Calculated properties

| crystal | case | method | remark | result |
|---|---|---|---|---|
| amorphous InGaO_x (In/Ga = 1/2) | Ga atom (bonded to 4 O; to 5 O without the defect; 1.86 Å from the defect) at an O vacancy with one H 4.3 Å away (charge +1; as H on metal; the missing O was bonded to 1 In and 2 Ga; the metals nearest to the vacant site are Ga at 1.9 Å, In at 2.0 Å, Ga at 2.3 Å, In at 2.9 Å and Ga at 3.5 Å) | HSE06 on r²SCAN geometries | such values missed their lab check; a learned potential made the glass | ⁷¹Ga quadrupole coupling constant (C_Q) 34.5 MHz |
| bare (111)-oriented rhodium surface | C atom (in CO; bonded to O, and to 3 Rh of the surface) of the adsorbed product of the step Ni(CO)4 → Ni(CO)3* + CO*, adsorbed at a surface density of 1.01 × 10¹⁴ per cm² | PBEsol ΔSCF on r²SCAN+rVV10 geometries | not checked against measurements; the product may have lower forms | C 1s CLS with the bare substrate's work function added, vs. gaseous Ni(CO)$_4$ (C site bonded to O and Ni) -3.31 eV |
| m-zirconium(IV) oxide | lithium incorporated on the zirconium sublattice (LiZr), charge -2, spin 1/2, about C1 symmetry, nucleus: Zr with 7 O at 2.03 to 2.25 Å, 2.17 Å from the atom with the most spin | PBEsol on HSE06 geometries | this charge is never the stable one; the isotropic part is numerically unsure by about 3 MHz; the isotropic part lacks core polarization | a$_{iso}$(⁹¹Zr) 9.53 MHz |
| In at the coincidence interface of Mo(110) with Si-terminated 3C-SiC(111) | one solute atom per 0.84 nm², matched at 6:5 surface cells, rotated by 19.5°, SiC strained by 2.3% and 0.2% | r2SCAN meta-GGA | not checked against measurements; an idealized interface, with no sites tried inside the SiC | segregation energy at the most stable site, relative to a substitutional site in bulk Mo (negative = favorable segregation) -0.13 eV |